Calculated properties

With ωB97M-V/SMD//B3LYP-D4, we obtain for the third intermediate in the aqueous cleavage of the Si-N bond of Si(NH2)F2-N(SiH3)2 (a cluster model of silicon nitride) by HF with H3O⁺ (3 further explicit waters, etchant at 1 mol/L, its parts already together, associative path; at this point: adduct) a WBI(Si–N_leaving) of 0.47, an IAO partial charge of the central Si of 1.92 e, a leaving-nitrogen IAO charge of -1.08 e and a new-bond Si–O Wiberg index of 0.47. With PBEsol at r2SCAN's lattice, we obtain for a nearest-neighbor O_i–H_i pair in zinc-blende SiGe (ordered alloy, charge state -1, Cs symmetry) a length of the H–Si bond at the defect center in a supercell of 64 lattice sites with single-k-point sampling of 1.653 Å and a length of the O–Si bond at the defect center in a supercell of 64 lattice sites with single-k-point sampling of 1.652 Å. Calculations on a nearest-neighbor N_C–B_C pair in 4H-SiC (P6_3mc) (lowest-energy structure taken separately for each charge) with r²SCAN (remark: not checked against measurements) yield a V_rel (q = +1, E_F = VBM) of 2.1 Å^3, an Ω_rel for q = +1 with E_F at the conduction-band minimum of 2.5 Å^3, a dΔE_f/dε for (001) in-plane biaxial strain (positive in tension), q = +1, ε_F = 0 at the VBM of -57 meV/%, a rate of change of the formation energy with uniaxial-stress tensile strain along [100], q = +1, Fermi energy at the valence band edge, lowest value over orientations of -51 meV/% and a strain coefficient of the formation energy (tension positive) for uniaxial loading along [100] with free lateral relaxation, most positive over orientations, charge +1, Fermi level at E_V of 34 meV/%. Calculations on Ni_Ga in β-Ga2O3 (charge -1, spin 1, on the Ga site with 6 O at a mean 2.00 Å, about Cs symmetry, nucleus: Ga with 4 O at 1.80 to 1.88 Å, 3.35 Å from the atom with the most spin, mean of 2 alike) with HSE06 (remark: the isotropic part lacks core polarization) yield a Fermi contact term for ⁶⁹Ga of 7.07 MHz and a b(⁶⁹Ga) (axial hf term, A∥ = a + 2b) of 0.62 MHz. Calculations on gaseous HfI(NMe2)3 (name: tris(dimethylamido)iodohafnium) with B2GP-PLYP-D3(BJ)//ωB97X-D3(BJ) (remark: not checked against measurements) yield an ionisation energy (vertical) of 8.07 eV and an adiabatic ionization energy of 7.48 eV. Calculations on interstitial H in the Si4O5N2/Si(001) interface region (1.9 Å deep in the amorphous Si4O5N2 measured from interface #2, number of bonds: 1 to N for charge +1 e, 1 to Si for charge -1 e) with HSE06 (remark: one site in one model; shallow levels aren't counted; its depth differs with its charge) yield a q(E_F = E_VBM), Si of 1 e and an equilibrium charge state at E_F = E_C in Si of -1 e. Calculations on a C atom (bonded to 2 H and 2 C; 3.0 Å above the adsorbate-free surface's top heavy atom) of intact adsorbed BuSH on Si(100)-p(2×2) (clean, buckled dimers) (at a coverage of 0.85/nm²) with r2SCAN ΔSCF on r2SCAN+rVV10 geometries (remark: its lab check passed, but had no case like this) yield a C 1s core-electron binding energy (CEBE) from the adsorbate-free substrate's vacuum level on a scale anchored to one measured line of 290.47 eV. With transition-state theory with Eckart tunneling on ωB97M-V//ωB97X-D3(BJ), we obtain for the gas-phase oxidative addition Pt(CH3)2(cod) + HCl → PtH(CH3)2(cod)Cl (cod: 1,5-cyclooctadiene) (remark: this method missed its lab check on rates; may be far slower at low pressure) a log10 of the per-collision reaction probability at 100 °C in the high-pressure limit of -18.0, a log10 of the per-collision reaction probability at 200 °C in the high-pressure limit of -15.0, a log10 of the per-collision reaction probability at 300 °C in the high-pressure limit of -13.0 and a log10 of the per-collision reaction probability at 400 °C in the high-pressure limit of -11.6.